According to DFT-r2SCAN, Cs3AsO [Cm] has a rigidity modulus of 6 GPa and a Young's modulus E of 16 GPa.
At the DFT-r2SCAN level, In1 Pt3 [#139] (spin polarization neglected) shows a rigidity modulus of 51 GPa and a Young's modulus E of 142 GPa.
According to DFT-r2SCAN, Al1 Fe1 N1 [#129] has a rigidity modulus of 107 GPa and a Young's modulus E of 272 GPa.
At the DFT-r2SCAN level, Na1 S3 Si1 Sr3 [#50] shows a rigidity modulus of 27 GPa and a Young's modulus E of 67 GPa.
At the DFT-PBEsol level, La2 N6 Th1 V2 [#139] shows a rigidity modulus of 96 GPa and a Young's modulus E of 248 GPa.
According to DFT-r2SCAN, Ca6 Mg21 Si2 [#160] has a rigidity modulus of 21 GPa and a Young's modulus E of 53 GPa.
According to DFT-r2SCAN, Ru2 Si1 [#189] has a rigidity modulus of 108 GPa and a Young's modulus E of 286 GPa.
At the r2SCAN+rVV10 level, Ca3 Mg2 Ru2 Si2 [#139] shows a rigidity modulus of 34 GPa and a Young's modulus E of 83 GPa.
According to DFT-r2SCAN, Al8 Dy1 Li4 [#139] has a rigidity modulus of 46 GPa and a Young's modulus E of 112 GPa.
According to DFT-r2SCAN, Nb12 O44 Sn7 [#2] has a rigidity modulus of 72 GPa and a Young's modulus E of 185 GPa.
At the r2SCAN+rVV10 level, Mn1 Si1 Sr1 [#129] shows a rigidity modulus of 37 GPa and a Young's modulus E of 90 GPa.
At the DFT-r2SCAN level, B6 In1 Nb4 S2 [#187] shows a rigidity modulus of 58 GPa and a Young's modulus E of 153 GPa.
According to DFT-r2SCAN, Bi1 Co1 O3 [#161] has a rigidity modulus of 72 GPa and a Young's modulus E of 185 GPa.
At the DFT-r2SCAN level, CdZn2As2 [P42/nmc] shows a rigidity modulus of 24 GPa and a Young's modulus E of 64 GPa.
At the r2SCAN+rVV10 level, Hf1 Nb3 Se2 [#12] shows a rigidity modulus of 51 GPa and a Young's modulus E of 129 GPa.
According to r2SCAN+U, Ca3 O4 V1 [#139] has a rigidity modulus of 87 GPa and a Young's modulus E of 214 GPa.
At the DFT-r2SCAN level, Ga1 Ir1 [#198] shows a rigidity modulus of 83 GPa and a Young's modulus E of 222 GPa.
At the DFT-PBEsol level, Be1 Cd2 Te4 Zn1 [#82] shows a rigidity modulus of 21 GPa and a Young's modulus E of 55 GPa.
At the DFT-r2SCAN level, F24 In3 Li2 Na1 Rh4 [#148] shows a rigidity modulus of 30 GPa and a Young's modulus E of 74 GPa.
According to r2SCAN+rVV10, Ca3 O6 Pd1 Sn1 [#15] has a rigidity modulus of 48 GPa and a Young's modulus E of 124 GPa.
At the DFT-r2SCAN level, Be1 Ge3 Ni5 [#193] shows a rigidity modulus of 41 GPa and a Young's modulus E of 115 GPa.
According to DFT-r2SCAN, La1 O1 S1 [#64] has a rigidity modulus of 43 GPa and a Young's modulus E of 111 GPa.
According to r2SCAN+rVV10, SnGeSe2 [R3m] has a rigidity modulus of 22 GPa and a Young's modulus E of 55 GPa.
According to DFT-r2SCAN, Ti4Os5Ge [P4/m] has a rigidity modulus of 146 GPa and a Young's modulus E of 372 GPa.
At the DFT-r2SCAN level, Ho2 Pb1 Te4 [#62] shows a rigidity modulus of 19 GPa and a Young's modulus E of 49 GPa.
At the DFT-PBEsol level, rhombohedral GeSe shows a rigidity modulus of 34 GPa and a Young's modulus E of 83 GPa.
According to DFT-r2SCAN, Ru2AlGeSi [P4/mmm] has a rigidity modulus of 112 GPa and a Young's modulus E of 281 GPa.
At the DFT-r2SCAN level, ordered Sc0.5Al0.5N [#156] shows a rigidity modulus of 105 GPa and a Young's modulus E of 266 GPa.
At the DFT-PBEsol level, Al1 Hf1 Re3 Sc1 [#186] shows a rigidity modulus of 88 GPa and a Young's modulus E of 232 GPa.
At the DFT-r2SCAN level, N3 O2 Sc5 [#12] shows a rigidity modulus of 154 GPa and a Young's modulus E of 369 GPa.
According to DFT-r2SCAN, Ni1 Sb4 Sn1 Zr10 [#97] has a rigidity modulus of 57 GPa and a Young's modulus E of 148 GPa.
According to r2SCAN+rVV10, BaNd2S4 [Pnma] has a rigidity modulus of 28 GPa and a Young's modulus E of 69 GPa.